Simulation summary

Compound  Space group  Theory  Result
Ag2VO2(AsO4)  P-1, No. 2  r²SCAN  shear modulus 23 GPa; Young's modulus (Y) 62 GPa
LaLuO3  Pnma  r²SCAN+U ΔSCF  ΔE_Stokes(Ce³⁺) 0.49 eV